A Ga atom (bonded to 5 O at 1.86 to 1.98 Å) in a-InGaZnO4 obtained at a quenching rate of 270 K ps⁻¹ (quenched structure 5, no defects) was studied in r2SCAN meta-GGA (remark: such values missed their lab check; a learned potential made the glass), where its ⁷¹Ga quadrupolar coupling constant C_Q equals -11.0 MHz and its asymmetry parameter η of the electric field gradient tensor equals 0.69.